r2SCAN+rVV10 predicts that tricarbonyl(2,3-dimethylbutadiene)ruthenium adsorbed on bare Mo(110) (coverage 0.89 per nm², intact) (remark: at best metastable, as a reacted form is lower in r2SCAN+rVV10) has a net Bader charge of the adsorbate of -3.00 e and an adsorbate-induced work-function shift, Δφ of -0.76 eV.

r2SCAN on HSE06 geometries predicts that iron in an interstitial position (Feᵢ) in wurtzite gallium nitride (P6₃mc) (charge +2, spin 2, about Cs symmetry, nucleus: Ga with 4 N at 1.93 to 1.99 Å, 3.91 Å from the atom with the most spin) (remark: the isotropic part lacks core polarization; in a test radical the isotropic part was over 25% off the all-electron value) has an isotropic hyperfine parameter a(⁶⁹Ga) of 23.1 MHz and an axial hyperfine coupling constant b of ⁶⁹Ga (with A∥ = a + 2b) of 2.00 MHz.

DFT-HSE06 gives V_O defect in the interface region of a-HfO₂ on a-InGaZnO₄ (5.2 Å into the amorphous InGaZnO4 from interface 2, at a site bonded to 1 Ga + 2 In) (remark: one site in one model; shallow levels aren't counted; includes a wider rearrangement of the stack; a lower structure may be missing) a thermodynamically stable charge state for all Fermi levels in the gap of amorphous InGaZnO₄ of 2 e.

DD-PBE0 gives an O vacancy in amorphous In-Ga oxide (In:Ga = 1:1) (180-atom sample no. 7) (remark: a learned potential made the glass; not checked against measurements; corrected for the glass's own relaxation) a macroscopic migration barrier, highest saddle on the easiest long-range path minus deepest-site energy, q = +2 of 1.37 eV.

LAK on r2SCAN geometries gives a Zn atom (bonded to 4 O; 2.61 Å from the defect) at interstitial H (charge -1; as a hydroxyl; nearest metals Zn at 2.4 Å, Zn at 2.6 Å, In at 2.8 Å, In at 2.8 Å and In at 2.9 Å) in amorphous InGaZnO4 (remark: such values missed their lab check; a learned potential made the glass; it may ionize in a larger cell; metals trap two of the electrons, and in HSE06 such forms are almost never as stable as charge +1) a QCC C_Q for Zn-67 of 20.7 MHz.

B3LYP-D4/C-PCM predicts that the aqueous oxidation of the Si-Si bond of SiH2(SiH3)-SiH3 (a cluster model of silicon) by H2O2 with H3O⁺ (3 further explicit waters, etchant at 1 mol/L, its parts already together, one-step oxidation) (remark: this method missed its lab check) has a free-energy increase ΔG at 25 °C between the two states identified by ωB97M-V as setting the barrier of 119.8 kJ mol⁻¹.

r2SCAN+rVV10 gives a freestanding (112)-oriented tetragonal Hf₀.₅Zr₀.₅O₂ (P42/nmc) thin film with a thickness of 8 cation layers (indexed on a 3.6 × 3.6 × 5.2 Å cell, Hf and Zr in alternate planes, with 1 × (3 O replaced by 2 N) on each face per 37 Å² cell) (remark: not checked against measurements; it may have no barrier to the lower form; only metastable) a cation interlayer relaxation Δd_1,2 vs. bulk (counted from the higher-E_vac surface) of -22.1 %, a cation interlayer relaxation Δd_2,3 vs. bulk (counted from the higher-E_vac surface) of 9.1 %, a cation interlayer relaxation Δd_3,4 vs. bulk (counted from the higher-E_vac surface) of -0.7 %, a cation interlayer relaxation Δd_4,5 vs. bulk (counted from the higher-E_vac surface) of 1.3 %, a cation interlayer relaxation Δd_5,6 vs. bulk (counted from the higher-E_vac surface) of -1.0 % and a cation interlayer relaxation Δd_6,7 vs. bulk (counted from the higher-E_vac surface) of 8.0 %.

PBE0-D3(BJ) on r2SCAN+rVV10 geometries predicts that the reaction Si-CH3 + H2O → Si-OH + CH4 of one molecule with one Si-CH3 bond in organosilicate glass (SiCOH) with two methyl groups to three Si (modelled as Si27C18O45H54) (at one 1.84 Å bond picked as typical, with the attacked Si bonded to 3 O and 1 C, and the leaving C to 3 H and 1 Si at angles of 109°, 110° and 113° to the bond) (remark: the glass is a bond-switching model) has a calculated zone-centre energy gap of the cell prior to the molecule's arrival of 7.88 eV, a calculated E_g(Γ) of the cell in the reactant complex of 7.61 eV, a calculated supercell bandgap at the Γ point in the transition state of 6.68 eV and a calculated zone-center band gap of the reacted supercell of 7.98 eV.

HSE06-D3(BJ)//r2SCAN+rVV10 predicts that the reaction SiH3Me → SiH2Me* + H* (SiH3Me = methylsilane) on Si₀.₅Ge₀.₅(100)-p(2×2) (bare surface, buckled dimers) (1.22 nm² cell) (remark: not checked against measurements; one random arrangement of the alloy) has a ΔE_r for forming the adsorbed products from the non-interacting reactants of -2.04 eV.

HSE06 (partly with r2SCAN force constants) + T-matrix and Boltzmann transport predicts that a carbon-on-oxygen substitution (CO) in bixbyite indium oxide (charge +4, C relaxed off the site, like an interstitial beside a vacancy, no free-carrier scattering) (remark: the same calculation in r2SCAN missed its lab check on dopants that give free carriers; the defect's scattering is probably a little low; the change in the bonds probably reaches beyond the atoms calculated; rough, as it's largely extrapolated to long waves; rough, as an atom is too loosely held to be harmonic) has a 300 K lattice thermal conductivity at a defect density of 1E21 cm-3 of 4.18 W/mK.

ωB97M-V/C-PCM//B3LYP-D4 gives the silicon nitride wet-etch step in which aqueous HF with acetic acid breaks the Si-N bond of the model cluster Si(NHSiH₃)₂F-NHSiH₃ (3 further explicit waters, etchant at 1 mol/L, its parts already together, associative path) (remark: this method missed its lab check; in ωB97M-V/SMD it lies below a neighboring minimum, so is no barrier from that side) a G_rel of the 2nd TS (H transfer, 25 °C, reference: reactants at infinite separation) of 29.9 kJ mol⁻¹.

ωB97M-V//ωB97X-D3(BJ) gives the gas-phase DEA pathway from TaCl₂(NH₂) to the fragment anion NH₂⁻ and its neutral counterpart TaCl₂ (remark: not checked against measurements; a ground state's spin is unsure; spin-contaminated) a 0 K thermochemical threshold energy of 3.90 eV.

optB88-vdW//rev-vdW-DF2 predicts that dissociation of adsorbed SiBrCl₂ into SiBrCl* and Cl* on Si-terminated C54 TiSi₂(111) (remark: the same calculation in rev-vdW-DF2 missed its lab check) has an activation energy from the adsorbed reactant of 0.21 eV.

r2SCAN with semicore states gives an O atom (bonded to 3 In at 2.05 to 2.14 Å) in amorphous In-Ga oxide (In:Ga = 2:1) (defect-free, quenched sample 2) (remark: such values missed their lab check; a learned potential made the glass) a NQCC C_Q for ¹⁷O of 2.32 MHz.

ωB97M-V with measured sublimation enthalpies and rev-vdW-DF2's formation energy of the solid predicts that the reaction Ni(Me-amd)2(g) + 5 AlH3(N(CH3)3)(g) → NiAl3(s) + 2 AlH2(Me-amd)(g) + 5 N(CH3)3(g) + 11/2 H2(g) (Me-amd: N,N'-dimethylacetamidinate) (remark: this method missed its lab check) has a ΔH_rxn(298 K) of -3.59 eV.

DFT-PBEsol predicts that TiO₂ crystallized in the anatase phase ((112) film at -3% biaxial strain, space group C2/c) (remark: not checked against measurements) has a lowest Γ-point optical phonon frequency (24-atom cell, no LO-TO splitting) of 70 1/cm and a frequency of the highest zone-center optical mode (24 atoms per cell, no LO/TO splitting) of 830 1/cm.

DFT-r2SCAN predicts that wurtzite-type GaN with yttrium substituted on 8.33% of the cation sites ((0001) film at +2% biaxial strain, one quasi-random Ga44Y4N48 cell) (remark: not checked against measurements) has an ε_11^S (static, ⊥ c) of 10.86 and an ε_∥(0) for E ∥ c at fixed strain of 12.12.

HSE06 (partly with r2SCAN force constants) + T-matrix gives W on Ge's site in diamond-cubic Ge (Fd-3m) (neutral, 2 unpaired electrons) (remark: not checked against measurements; leaves out scattering by the defect's spin or reorientation; from a small supercell, whose images affect the defect strongly) a resonance frequency for phonon scattering of 1.8 THz.

RPBE//r2SCAN+rVV10 predicts that the reaction 1/2 H2(g) → H(surface) on clean TiN(100) surface after uptake of 8.4 H atoms/nm² (0.71 nm² cell) (remark: not checked against measurements; a rebuilt layer, which a real surface needn't reach) has an average reaction energy from zero to this coverage of 0.12 eV and a mean energy change of the reaction on going from 5.6 nm⁻² to this coverage of -0.09 eV.

PBEsol ΔSCF on r2SCAN+rVV10 geometries predicts that a C atom (bonded to H and 2 C, and to Ir of the surface; one of 6 alike) of intact adsorbed benzene on uncovered (111) face of iridium (coverage 0.98 per nm²) (remark: not checked against measurements) has a core-level C 1s binding-energy shift (relative to C bonded to H and 2 C in gaseous C6H6, after adding the adsorbate-free surface's work function) of -0.41 eV.

DFT (LDA) predicts that germanium-doped Hf₀.₅Zr₀.₅O₂ in the polar Pca2_1 phase, Ge on 6.25% of cation sites (clamped to the polar phase's (001) plane at -2% biaxial strain, in its own lowest orientation, one quasi-random Hf15Zr15Ge2O64 cell) (remark: not checked against measurements) has a shortest cell edge in the pseudocubic setting of 4.877 Å, an intermediate axis length of the pseudocubic unit cell of 5.110 Å and a longest edge of the pseudocubic cell of 5.222 Å.

CCSD(T)//ωB97X-D3(BJ) gives the gas-phase ligand exchange Rh(CH2CHCHCH2)Cp + AlH3 → RhH(CH2CHCHCH2) + AlH2Cp (remark: not checked against measurements) a ΔH_r(T = 298 K) of 185.9 kJ mol⁻¹.

DFT-r2SCAN gives an O atom (bonded to 3 In and 1 Ga; 3.35 Å from the defect) at interstitial H (charge +1; as a hydroxyl; nearest metals In at 2.5 Å, In at 2.8 Å, In at 2.9 Å, In at 3.1 Å and In at 3.1 Å) in amorphous In-Ga-Zn-O (In:Ga:Zn = 3:1:1) (remark: not checked against measurements; a learned potential made the glass; without the cell's charged background, about 0.2 eV higher per unit of positive charge; with the core hole its sign may differ) a ΔE_B(O 1s, initial state) with respect to the pristine-film O average of 0.50 eV and an initial-state contribution to the O 1s binding energy shift, referenced to the same atom with no defect present of 0.20 eV.

r2SCAN on r2SCAN+rVV10 geometries gives a surface Al atom (bonded to 6 Ru and 4 Al, and to Ru of the adsorbate; level with the adsorbate-free surface's top heavy atom; one of 2 alike) beside reacted (benzene)(1,3-cyclohexadiene)ruthenium (split into C12H13Ru (on Al and Ru) and H (on Ru)) on bare RuAl (110) substrate (coverage 1.00 per nm²) (remark: other products may be lower) a ground-state partial charge on Al from Bader analysis of 1.88 e, a final-state Bader charge of Al, including the core-hole charge of 0.44 e and a spread of initial-state Al 2p3/2 binding-energy shifts over like sites (maximum minus minimum) of 0.23 eV.